First-principles data

HSE06 hybrid DFT predicts that a (100) slab of Sr2Mn2O5 (space group Pbam) (half a plane of O termination above O and SrO, from the bulk band edges) has an E_vac − E_CBM of 3.18 eV.

r2SCAN meta-GGA predicts that a (11-20) slab of VFe4AlSi2 (space group R-3m) (VFe4AlSi2 termination above VFe4AlSi2, from the bulk band edges) has an E_vac − E_CBM of 4.11 eV.

HSE06 hybrid DFT gives a (001) slab of Fe2InO4 (space group P2/c) (half a plane of In termination above O, from the bulk band edges) an E_vac − E_CBM of 4.73 eV.

r2SCAN meta-GGA predicts that a (102) slab of KSmF4 (space group Pnma) (F termination above KF, from the bulk band edges) (remark: 4f levels left out) has an E_vac − E_CBM of -0.31 eV.